{"compound": "aqueous reaction in which H2O2 oxidizes SiHF2-H at its Si–H bond", "system": "with 3 extra water molecules treated explicitly, 1 mol L⁻¹ etchant, oxidation via a multistep mechanism", "method": "ωB97M-V/SMD//B3LYP-D4", "remark": "this method missed its lab check", "maximum Gibbs energy rise from the reactants or any minimum to a later transition state at 25 °C [kJ/mol]": 84.7, "log10 of the Eyring rate constant per bond (s⁻¹) at 25 °C and 1 M etchant": -2.1, "Eyring log(k_2/M⁻¹ s⁻¹) per bond at 25 °C and infinite dilution": -2.1}
{"compound": "Pb-doped tetragonal (P42/nmc) HfO2 with Pb on 3.12% of cation sites and compensating vacancies on 1.56% of O sites", "system": "0 GPa, Hf31PbO63 quasirandom supercell, single configuration", "method": "PBEsol", "remark": "not checked against measurements; the tetragonal cell is distorted, and is tetragonal only on average", "ε_∞ (mean)": 5.22}